Crystal & Case & Theory & Remark & Infrared intensity I⊥ (per cell, field perpendicular to the surface plane) [km/mol] \\
\hline
amorphous SiO2 with 4.1 OH per nm² & band of the N-C stretch of CH3 bonded to N (mixed with the N-C stretch of CH2 bonded to C and N; C-C stretch of CH3 bonded to C; the 2nd highest in wavenumber of 3 such; 2 modes per cell) at the reacting site after the step O-H* + Hf(NEtMe)4 → O-Hf(NEtMe)3* + HNEtMe, 1.5 nm² cell & rev-vdW-DF2 & not checked against measurements; one small patch, and a learned potential made the glass; the product may have lower forms & 34 \\